Simulation summary

transition-state theory on RPBE//r2SCAN+rVV10 predicts that the reaction SiH2Cl2(g) → SiH2Cl* + Cl* (dissociative adsorption) at the two atoms of one dimer (bare Si and bare Si) on otherwise Cl-passivated Si(001)-2×1 surface (cell cross-section 2.36 nm² parallel to the surface) (remark: r2SCAN+rVV10 missed its lab check on barriers) has a decadic logarithm of the rate per available site in 1/s, from the gas phase over the barrier, at 1 Torr and 400 °C of -1.2, a decadic logarithm of the rate per available site in 1/s, from the gas phase over the barrier, at 1 Torr and 600 °C of -0.6, a decadic logarithm of the rate per available site in 1/s, from the gas phase over the barrier, at 1 Torr and 800 °C of -0.2 and a decadic logarithm of the rate per available site in 1/s, from the gas phase over the barrier, at 1 Torr and 1000 °C of 0.1. transition-state theory on r2SCAN+rVV10 gives the reaction O-Ta(NMe2)4* + H2O → O-Ta(NMe2)3(OH)* + HNMe2 (co-reactant's ligand exchange; following O-H* + Ta(NMe2)5 → O-Ta(NMe2)4* + HNMe2; the grafted Ta is bonded to one O of the surface) on alpha-cristobalite SiO2 (101) surface, single silanol coverage 4.9 /nm² (cell cross-section 1.63 nm² parallel to the surface) (remark: this method missed its lab check on barriers) a decadic logarithm of the rate per available site in 1/s, from the gas phase over the barrier, at 1 Torr and 400 °C of 4.7, a lg(k/s⁻¹), adsorbed state → TS, at 100 °C of 9.5, a lg(k/s⁻¹), adsorbed state → TS, at 200 °C of 10.1, a lg(k/s⁻¹), adsorbed state → TS, at 300 °C of 10.4 and a lg(k/s⁻¹), adsorbed state → TS, at 400 °C of 10.7. transition-state theory on r2SCAN+rVV10 predicts that the reaction GaCl(g) + H* → GaHCl* (insertion in a surface bond) at a surface Ga atom on H-covered GaN(0001) (H on three top atoms in four, 1.05 nm² cell) (remark: not checked against measurements) has a decadic logarithm of the rate per available site in 1/s, from the gas phase over the barrier, at 1 Torr and 700 °C of 1.6, a decadic logarithm of the rate per available site in 1/s, from the gas phase over the barrier, at 1 Torr and 900 °C of 1.7, a decadic logarithm of the rate per available site in 1/s, from the gas phase over the barrier, at 1 Torr and 1100 °C of 1.8, a lg(k/s⁻¹), adsorbed state → TS, at 700 °C of 3.4, a lg(k/s⁻¹), adsorbed state → TS, at 900 °C of 5.0 and a lg(k/s⁻¹), adsorbed state → TS, at 1100 °C of 6.2. transition-state theory on HSE06-D3(BJ)//r2SCAN+rVV10 gives the reaction SiH3CH3(g) → SiH2CH3* + H* (dissociative adsorption) at two neighbouring top atoms (bare C and bare C) on otherwise H-saturated 4H-SiC(000-1) (cell cross-section 0.98 nm² parallel to the surface) (remark: r2SCAN+rVV10 missed its lab check on barriers; a spin crossing wasn't calculated; its electronic state is in doubt) a decadic logarithm of the rate per available site in 1/s, from the gas phase over the barrier, at 1 Torr and 1100 °C of 2.9, a decadic logarithm of the rate per available site in 1/s, from the gas phase over the barrier, at 1 Torr and 1350 °C of 3.0, a decadic logarithm of the rate per available site in 1/s, from the gas phase over the barrier, at 1 Torr and 1600 °C of 3.1, a lg(k/s⁻¹), adsorbed state → TS, at 1100 °C of 10.8 and a lg(k/s⁻¹), adsorbed state → TS, at 1350 °C of 10.9. transition-state theory on RPBE//r2SCAN+rVV10 gives the etch step (*N)2(*NH)SnF + HF(g) → (*N)2SnF2···*NH2 (HF adding across the Sn-N back bond (to *NH); Sn in place of the reacting Si atom) on β-Si3N4(0001) slab capped with 6.0 NH2/nm² and 6.0 NH/nm² (computational cell spanning 1.50 nm² in the surface plane) (remark: r2SCAN+rVV10 missed its lab check on barriers; the saddle may be that of another motion) a log base 10 of the number of barrier crossings per second per open site from the gas at 250 °C and 1 Torr of -1.7, a log base 10 of the number of barrier crossings per second per open site from the gas at 600 °C and 1 Torr of -0.2, a log₁₀[k(25 °C)/s⁻¹] for reaction from the adsorbed complex of -1.9, a log₁₀[k(250 °C)/s⁻¹] for reaction from the adsorbed complex of 4.2 and a log₁₀[k(600 °C)/s⁻¹] for reaction from the adsorbed complex of 7.4. transition-state theory on r2SCAN+rVV10 predicts that the reaction O-TiCl3* + H2O → O-TiCl2(OH)* + HCl (co-reactant's ligand exchange; following O-H* + TiCl4 → O-TiCl3* + HCl; the grafted Ti is bonded to one O and one OH of the surface) on amorphous InGaZnO4 surface with an OH density of 6.9 nm⁻² (cell cross-section 1.16 nm² parallel to the surface) (remark: this method missed its lab check on barriers; one patch of a glass that a learned potential made; the products lie above the transition state) has a decadic logarithm of the rate per available site in 1/s, from the gas phase over the barrier, at 1 Torr and 200 °C of 3.4, a decadic logarithm of the rate per available site in 1/s, from the gas phase over the barrier, at 1 Torr and 300 °C of 3.1, a decadic logarithm of the rate per available site in 1/s, from the gas phase over the barrier, at 1 Torr and 400 °C of 3.0, a lg(k/s⁻¹), adsorbed state → TS, at 100 °C of 3.8, a lg(k/s⁻¹), adsorbed state → TS, at 200 °C of 5.7 and a lg(k/s⁻¹), adsorbed state → TS, at 300 °C of 7.0. transition-state theory on HSE06-D3(BJ)//r2SCAN+rVV10 with a CCSD(T) cluster correction predicts that the etch step (*Si)2GeCl2 + HCl(g) → (*Si)GeCl3 + *SiH (HCl breaking the Ge-Si back bond; once the site has reacted with 1 Cl2) on Si0.5Ge0.5(100) 2×1 with a single Cl bonded to each dimer atom (Ge site with initial d(Ge–Cl) = 2.14, 2.24 Å and d(Ge–Si) = 2.37, 2.46 Å, 1.22 nm² supercell) (remark: r2SCAN+rVV10 missed its lab check on barriers; includes the strain of a crowded layer; one random arrangement of the alloy) has a log10 of the rate in s⁻¹ at which a free site reacts over the barrier with the gas at 1 Torr, 25 °C of -24.4, a log10 of the rate in s⁻¹ at which a free site reacts over the barrier with the gas at 1 Torr, 250 °C of -12.4, a log10 of the rate in s⁻¹ at which a free site reacts over the barrier with the gas at 1 Torr, 600 °C of -6.0, a log10 of the rate coefficient in s⁻¹ for crossing the activation barrier from the adsorbed state, 25 °C of -18.2 and a log10 of the rate coefficient in s⁻¹ for crossing the activation barrier from the adsorbed state, 250 °C of -5.3. transition-state theory on HSE06-D3(BJ)//r2SCAN+rVV10 gives the reaction PH3(g) → PH2* + H* (dissociative adsorption) at the two atoms of one dimer (bare Ge and bare Ge) on clean Ge(001)-2×1, strained by −3.0% in its plane (2.41 nm² cell) (remark: r2SCAN+rVV10 missed its lab check on barriers) a decadic logarithm of the rate per available site in 1/s, from the gas phase over the barrier, at 1 Torr and 300 °C of 3.0, a decadic logarithm of the rate per available site in 1/s, from the gas phase over the barrier, at 1 Torr and 400 °C of 2.9, a decadic logarithm of the rate per available site in 1/s, from the gas phase over the barrier, at 1 Torr and 500 °C of 2.8, a lg(k/s⁻¹), adsorbed state → TS, at 300 °C of 3.8, a lg(k/s⁻¹), adsorbed state → TS, at 400 °C of 5.1 and a lg(k/s⁻¹), adsorbed state → TS, at 500 °C of 6.0. transition-state theory on HSE06-D3(BJ)//r2SCAN+rVV10 predicts that the ligand transfer F* + CCl4 → Cl* + CFCl3, which hands Cl to a top Al atom (originally bonded to 3 O and 3 F) on fluorinated α-Al2O3(0001), θ(F) = 15.3 nm⁻² (simulation cell with a 1.37 nm² cross-section parallel to the surface) (remark: r2SCAN+rVV10 missed its lab check on barriers; a lower path may exist; a surface atom is also pulled from its site; the products lie above the transition state) has a log10 of the rate in s⁻¹ at which a free site reacts over the barrier with the gas at 1 Torr, 150 °C of -28.9, a log10 of the rate in s⁻¹ at which a free site reacts over the barrier with the gas at 1 Torr, 250 °C of -22.7, a log10 of the rate in s⁻¹ at which a free site reacts over the barrier with the gas at 1 Torr, 350 °C of -18.6, a log10 of the rate coefficient in s⁻¹ for crossing the activation barrier from the adsorbed state, 150 °C of -22.1, a log10 of the rate coefficient in s⁻¹ for crossing the activation barrier from the adsorbed state, 250 °C of -15.3 and a log10 of the rate coefficient in s⁻¹ for crossing the activation barrier from the adsorbed state, 350 °C of -10.7. transition-state theory on rev-vdW-DF2//r2SCAN+rVV10 predicts that the etch step CHF3(g) → CHF2 (on 1 O) + F (on 2 Zn) (CHF3 breaking its C-F bond) on bare wz-ZnO(10-10) slab (computational cell spanning 1.34 nm² in the surface plane) (remark: not checked against measurements; a lower path may exist) has a log base 10 of the number of barrier crossings per second per open site from the gas at 25 °C and 1 Torr of -24.0, a log base 10 of the number of barrier crossings per second per open site from the gas at 250 °C and 1 Torr of -12.8, a log base 10 of the number of barrier crossings per second per open site from the gas at 600 °C and 1 Torr of -6.6, a log₁₀[k(25 °C)/s⁻¹] for reaction from the adsorbed complex of -19.8, a log₁₀[k(250 °C)/s⁻¹] for reaction from the adsorbed complex of -5.9 and a log₁₀[k(600 °C)/s⁻¹] for reaction from the adsorbed complex of 1.5. transition-state theory on ωB97M-V//r2SCAN+rVV10 gives the ligand transfer F* + SiCl3(CH3) → Cl* + SiFCl2(CH3), which hands Cl to a top Hf atom (originally bonded to 5 F and 3 O) on F-terminated m-HfO2(-111) (18.3 F nm⁻²) (simulation cell with a 1.31 nm² cross-section parallel to the surface) (remark: r2SCAN+rVV10 missed its lab check on barriers; the products lie above the transition state; the starting site has a lower form; the surface is metastable, as it has a lower form) a log10 of the rate in s⁻¹ at which a free site reacts over the barrier with the gas at 1 Torr, 150 °C of -6.8, a log10 of the rate in s⁻¹ at which a free site reacts over the barrier with the gas at 1 Torr, 250 °C of -5.5, a log10 of the rate in s⁻¹ at which a free site reacts over the barrier with the gas at 1 Torr, 350 °C of -4.7, a log10 of the rate coefficient in s⁻¹ for crossing the activation barrier from the adsorbed state, 150 °C of -1.1, a log10 of the rate coefficient in s⁻¹ for crossing the activation barrier from the adsorbed state, 250 °C of 1.2 and a log10 of the rate coefficient in s⁻¹ for crossing the activation barrier from the adsorbed state, 350 °C of 2.8. transition-state theory on RPBE//r2SCAN+rVV10 gives the reaction AsH3(g) + CH3* → AsH2* + CH4(g) (exchange with a surface group; the molecule's H atom bonds to the surface group's C atom, and the rest of the molecule stays on the surface) at a surface Ga atom on otherwise clean GaAs(111)A-2×2 (H* on an As next to the site, 1.66 nm² cell) (remark: not checked against measurements) a decadic logarithm of the rate per available site in 1/s, from the gas phase over the barrier, at 1 Torr and 400 °C of -6.5, a decadic logarithm of the rate per available site in 1/s, from the gas phase over the barrier, at 1 Torr and 550 °C of -4.9 and a decadic logarithm of the rate per available site in 1/s, from the gas phase over the barrier, at 1 Torr and 700 °C of -3.8. transition-state theory on r2SCAN+rVV10 predicts that the reaction N-AlMeCl* + NH3 → N-AlCl(NH2)* + CH4 (co-reactant's ligand exchange; following N-H* + AlMe2Cl → N-AlMeCl* + CH4; the grafted Al is bonded to one N and one NH2 of the surface) on AlN(10-10) with full NH2 coverage of the surface Al sites and full H coverage of the surface N sites (one per site) (cell cross-section 0.93 nm² parallel to the surface) (remark: this method missed its lab check on barriers) has a decadic logarithm of the rate per available site in 1/s, from the gas phase over the barrier, at 1 Torr and 100 °C of -12.4, a decadic logarithm of the rate per available site in 1/s, from the gas phase over the barrier, at 1 Torr and 200 °C of -9.2, a decadic logarithm of the rate per available site in 1/s, from the gas phase over the barrier, at 1 Torr and 300 °C of -7.1, a decadic logarithm of the rate per available site in 1/s, from the gas phase over the barrier, at 1 Torr and 400 °C of -5.6, a lg(k/s⁻¹), adsorbed state → TS, at 100 °C of -6.9 and a lg(k/s⁻¹), adsorbed state → TS, at 200 °C of -2.7. transition-state theory on RPBE//r2SCAN+rVV10 predicts that the reaction AsH3(g) → AsH2* + H* (dissociative adsorption; AsH2 goes to the Ga atom and H to the P atom) at two bonded surface atoms (bare Ga and bare P) on clean In0.5Ga0.5P(110) surface (cell cross-section 1.36 nm² parallel to the surface) (remark: r2SCAN+rVV10 missed its lab check on barriers; one random arrangement of the alloy) has a decadic logarithm of the rate per available site in 1/s, from the gas phase over the barrier, at 1 Torr and 400 °C of -4.5, a decadic logarithm of the rate per available site in 1/s, from the gas phase over the barrier, at 1 Torr and 550 °C of -3.1 and a decadic logarithm of the rate per available site in 1/s, from the gas phase over the barrier, at 1 Torr and 700 °C of -2.1. transition-state theory on r2SCAN+rVV10 predicts that the ligand transfer F* + SiCl2(CH3)2 → Cl* + SiFCl(CH3)2, which hands Cl to the added Hf atom (originally bonded to 6 F) on HfF4(100) with a single HfF4 unit added (simulation cell with a 1.52 nm² cross-section parallel to the surface) (remark: this method missed its lab check on barriers) has a log10 of the rate in s⁻¹ at which a free site reacts over the barrier with the gas at 1 Torr, 150 °C of -0.7, a log10 of the rate in s⁻¹ at which a free site reacts over the barrier with the gas at 1 Torr, 250 °C of -0.6, a log10 of the rate in s⁻¹ at which a free site reacts over the barrier with the gas at 1 Torr, 350 °C of -0.5, a log10 of the rate coefficient in s⁻¹ for crossing the activation barrier from the adsorbed state, 150 °C of 4.3, a log10 of the rate coefficient in s⁻¹ for crossing the activation barrier from the adsorbed state, 250 °C of 5.7 and a log10 of the rate coefficient in s⁻¹ for crossing the activation barrier from the adsorbed state, 350 °C of 6.7.